DFT results

- CoNiO₂ (space group P2/m): GGA-PBEsol largest spin moment on one atom 2.370 μB
- Fe2P-type BaCl₂, uniaxial strain ∥ [11-20]: -1.5%: SevenNet-l3i5+D3(BJ) (machine-learned potential) energy relative to the unstrained cell 0.719 meV/atom, uniaxial stress, positive in tension -0.531 GPa
- Pb3GeSSe2Te, sheet: LDA (VWN) (remark: doubtful) mean electron effective mass 0.14 m_e
- Ti₂Ga (space group P6₃/mmc), uniaxial strain ∥ [11-20]: +1%: TPSS density of states within about 0.2 eV of the Fermi level 1.187 states/eV per atom
- ordered Sn₀.₅Si₀.₅O₂ (space group P2₁): GGA-PBEsol mean electron effective mass 0.53 m_e
- 2H-Ge, -3% (0001) biaxial strain: r²SCAN energy relative to the unstrained cell 25.78 meV/atom, mean in-plane stress, positive in tension -6.394 GPa
- Hg₂Zn₅S₆Te (space group R3m), +2% biaxial (0001) strain at constant perpendicular cell length: GGA-PBEsol mean distance to the nearest neighbour 2.402 Å, shortest distance from Zn to its first shell of neighbours 2.308 Å, longest distance from Zn to its first shell of neighbours 2.648 Å
- YInN2 (space group R-3m): GGA-PBEsol (remark: doubtful: it includes the strain energy of another functional's geometry) formation energy -0.87 eV/atom
- MgIn₂N₂F₂ (space group F-43m): SevenNet-0 (machine-learned potential) volume 15.0 Å³/atom
- Cd3In2GeO8 (space group Cm): MACE-MPA-0 (machine-learned potential) shear modulus (Hill average) 26.72 GPa, Young's modulus (Hill average) 74.32 GPa, Poisson's ratio (Hill average) 0.391, longitudinal speed of sound in a polycrystal 4.816 km/s, transverse speed of sound in a polycrystal 2.041 km/s, elastic Debye temperature 283.8 K
- Al3NPAs (space group Cm): MACE-MPA-0 (machine-learned potential) bulk modulus 94 GPa
- ordered Ta₀.₂Nb₀.₈N (space group R-3m), pressurized to 16 GPa: SevenNet-0 (machine-learned potential) volume 10.5 Å³/atom